compound; symmetry; case; theory; remark; result
Ta3Te2; I4/mmm; -; r²SCAN+rVV10; -; "elongation of the equilibrium shape 1; flatness of the equilibrium shape 4.295; share of the equilibrium shape on its main form of face 66 %; mean surface energy of the equilibrium shape 0.55 J/m²; formation energy of a 5 nm particle -0.151 eV per atom; sphericity of the equilibrium shape 0.67"
GeSeS; P2_1/c; -; r²SCAN+D4; -; bulk modulus 16 GPa
CrTaO4; Cmmm; -; hybrid DFT (HSE06); -; energy of formation -2.7 eV/atom
S12A7 (Sr12Al14O33); I-4; Co_Al defect; r²SCAN, against HSE06's band edges; -; "defect's donor level, below the conduction-band bottom 2.32 eV; defect's acceptor level, above the valence-band top 1.61 eV; defect's deepest level, from the nearer band edge 1.23 eV; peak of the defect's emission 0.00 eV; defect's classical barrier to capture 0.00 eV"
TlHf5N4; R-3m; -; DFT (r2SCAN); -; energy of formation -1.5 eV/atom
ottemannite (Sn2S3); Pnma; -; the study of doping limits (r²SCAN+rVV10, against HSE06's band edges); -; "p-type doping limit above the valence-band top -0.04 eV; n-type doping limit below the conduction-band bottom -0.08 eV; lower doping limit -0.08 eV"
BiGa7Se20; Cm; -; rev-vdW-DF2; -; net moment 0.0 μB/atom
CdRuTe4; P2/m; -; DFT (r2SCAN); -; "density 7.10 g/cm³; energy above competing phases 215 meV/atom; cohesive energy 2.91 eV/atom; states at Fermi level 0.61 per eV per atom"
NaBa3SbO6; R-3c; -; r²SCAN+rVV10; -; volume 16 Å³/atom
nickel oxide (NiO); Fm-3m; (1 0 0) facet, slab: large; the study of adsorption in HSE06 (starting from r²SCAN's structures); -; adsorption energy of OH by HSE06 1.939 eV
Mg2Si2As3P; C2; -; the study of doping limits (r²SCAN, against HSE06's band edges); -; "n-type doping limit below the conduction-band bottom -0.05 eV; p-type doping limit above the valence-band top 0.12 eV"
VIr2; P4/mmm; -; DFT (r2SCAN); -; "shear modulus 188 GPa; Young's modulus 473 GPa"
CaYO2(O2); Cm; (1 1 -2) facet; DFT (r2SCAN); may be polar; surface energy 0.8 J/m2
LaSb; P4/mmm; (112) surface; r²SCAN+rVV10; -; work function 2.9 eV
Ba3Ge5; Cmcm; -; DFT (LDA); -; mean energy of a set of vacancies 1.17 eV
SrZn2O3; Immm; -; r²SCAN+rVV10; -; "density 6.06 g/cm³; energy above competing phases 24 meV/atom; cohesive energy 4.43 eV/atom"
Li2Mn3Si3O10; C2/c; -; r²SCANh; -; energy of formation -2.6 eV/atom
vanadium diselenide (VSe2); P6_3/mmc; spin polarisation off; r²SCAN+rVV10; -; "density 5.85 g/cm³; cohesive energy 4.24 eV/atom; states at Fermi level 0.942 per eV per atom"
Ag2Ga2TeS3; C2; -; G0W0 from r²SCAN (with r²SCAN's spin-orbit coupling added); -; "calculated least direct gap by G0W0 with spin-orbit coupling 1.97 eV; calculated excess of the least direct gap over the band gap by G0W0 with spin-orbit coupling 0.00 eV"
AlB2-type titanium diboride; P6/mmm; (0001) facet; DFT-PBEsol; -; surface energy 4.5 J/m2
double perovskite Sr2AlSbO6; -; (3 1 1) facet; DFT (r2SCAN); -; surface energy 1.5 J/m2
YHf2In4; I4/mmm; -; r²SCAN+rVV10; -; bulk modulus 90 GPa
Zr2GaN; P6_3/mmc; isolated Cl solute atom; DFT (r2SCAN); -; "heat of solution of Cl on N's site 0.54 eV; heat of solution of Cl on N's site at saturation 3.19 eV; change of volume by one atom of Cl on N's site 10.6 Å³"
Rh7Ge; Fm-3m; -; DFT (r2SCAN); -; net moment 0.0 μB/atom